Ir(cyclo[C(CH2)CHCHCHCH])(cod) adsorbed on Ir(111), cod: 1,5-cyclooctadiene by rev-vdW-DF2 -> shortest bond from adsorbate Ir to surface Ir 2.56 Å, smallest bond length between C of the adsorbate and Ir of the surface 2.10 Å, longest C–C bond in the adsorbed species 1.54 Å, longest intra-adsorbate Ir-C bond length 2.23 Å